DFT results

orthorhombic magnesium rhodium silicide MgRhSi2 [Cmcm, #63], (010) facet, t_film = 17.9 Å | HSE12s | DOS within ~0.2 eV of EF 0.196 states/eV per atom
cubic cesium tetrahydroborate [F-43m, #216], (001) facet, t_film = 14.4 Å | r2SCAN | surface energy per unit area 0.10 J/m²
hexagonal titanium nickel silicide TiNiSi [P-62m, #189], neutral missing Ti atom (VTi), 27-atom supercell, referenced to the pure elements | r2SCAN | E_f 2.96 eV
tetragonal MnFe4Ni5 intermetallic [P4/m, #83] | PBEsol | net magnetic moment μ 1.51 Bohr magnetons per atom